Formula & Space group & Case & Functional & Remark & Result & experiment \\
\hline
BiKSe$_6$Zr$_2$ & No. 123 & - & r2SCAN & doubtful & density of states within about 0.2 eV of the Fermi level 0.062 states/eV per atom & - \\
O$_4$TiW & No. 65 & strained +1.12% in shear between [100] and [010] & PBE & - & density of states within about 0.2 eV of the Fermi level 0.640 states/eV per atom; energy relative to the unstrained cell 0.170 meV/atom; shear stress 0.437 GPa & - \\
AgCoCu$_2$ & No. 123 & - & PBEsol & - & density of states within about 0.2 eV of the Fermi level 0.820 states/eV per atom; spin polarisation near the Fermi level -67.92 %; largest spin moment on one atom 1.637 μB & - \\
GeNi$_3$PdSi$_3$ & No. 6 & - & PBE & doubtful: the k-mesh, or the interpolation on it, may be too coarse & density of states within about 0.2 eV of the Fermi level 0.258 states/eV per atom & - \\
N$_4$NbSc$_3$ & No. 221 & lattice fixed to that of HfSc$_3$N$_4$ & PBEsol & - & density of states within about 0.2 eV of the Fermi level 0.211 states/eV per atom & - \\
PtSi & No. 119 & - & revPBE & - & density of states within about 0.2 eV of the Fermi level 0.462 states/eV per atom & - \\
WSiC2 & P63mc & - & AM05+SOC & - & density of states within about 0.2 eV of the Fermi level 0.451 states/eV per atom & - \\
Ni (nickel) & - & - & PBEsol & - & density of states within about 0.2 eV of the Fermi level 1.624 states/eV per atom; mean Fermi velocity 2.903 10⁵ m/s; spin polarisation near the Fermi level -78.78 %; shear modulus (Hill average) 109.3 GPa; Young's modulus (Hill average) 283.4 GPa; elastic constant C11 321.6 GPa & shear modulus = 79 GPa (soft-annealed), Young's modulus = 199.5 GPa (soft), C11 = 248.1 GPa (fcc, 298 K) \\
MnP-type chromium phosphide & - & - & PBE & - & density of states within about 0.2 eV of the Fermi level 0.804 states/eV per atom & - \\
delta-Al$_3$Ni$_2$ & - & - & PBEsol & - & density of states within about 0.2 eV of the Fermi level 0.267 states/eV per atom & - \\
NbSi$_4$V$_2$W & No. 25 & lattice fixed to that of NbZrV$_2$Si$_4$ & PBEsol & - & density of states within about 0.2 eV of the Fermi level 0.727 states/eV per atom & - \\
CdCoO3 & P4/mmm & at 6 GPa & PBE & - & density of states within about 0.2 eV of the Fermi level 0.620 states/eV per atom; spin polarisation near the Fermi level -74.05 %; largest spin moment on one atom 1.594 μB & - \\
Ta4Si3Ge & Cmmm & - & PBE & - & density of states within about 0.2 eV of the Fermi level 0.410 states/eV per atom & - \\
L21 Co$_2$MnSi & - & - & PBE+D2 & doubtful & density of states within about 0.2 eV of the Fermi level 0.286 states/eV per atom; spin polarisation near the Fermi level 99.51 % & - \\
hcp silver & No. 194 & - & PBE & - & density of states within about 0.2 eV of the Fermi level 0.284 states/eV per atom; mean Fermi velocity 13.45 10⁵ m/s & - \\
Pt (platinum) & - & - & revPBE & - & density of states within about 0.2 eV of the Fermi level 1.907 states/eV per atom; mean Fermi velocity 4.046 10⁵ m/s; shear modulus (Hill average) 51.41 GPa; Young's modulus (Hill average) 143.8 GPa; elastic constant C11 293.1 GPa; elastic constant C12 209.3 GPa & shear modulus = 60.9 GPa (fcc), Young's modulus = 173 GPa (fcc, 293 K), C11 = 347 GPa (cubic, single crystal, 298 K), C12 = 250.7 GPa (single crystal, 300 K) \\